First-principles data

1. HfSSe (P-3m1, no. 164), two-dimensional crystal, thickness of 3 layers: LDA theoretical band gap 0.47 eV
2. zinc-blende AlN: r²SCAN theoretical band gap 3.93 eV [lab value: band gap 5.4 eV (zincblende, 298 K)]
3. SnSi3O8 (P2/m): HSE06+D3(BJ)-ATM theoretical band gap 4.63 eV
4. Al4SSeTe2 (P3m1, no. 156): PBE+D3(BJ) theoretical band gap 0.90 eV
5. C3Ta2Ti (Immm, no. 71), (001) slab, film 9.4 angstroms in thickness: WC theoretical band gap 0.00 eV
6. C2Ge3Si5 (I-4m2, no. 119): GGA-PBE theoretical band gap 0.00 eV
7. BaGeIn2Si (I4mm, no. 107), (100) slab, film 9.2 angstroms in thickness: r²SCAN theoretical band gap 0.00 eV
8. Li3Ga2AlO6 (C2/m): PBE0@PBE theoretical band gap 7.03 eV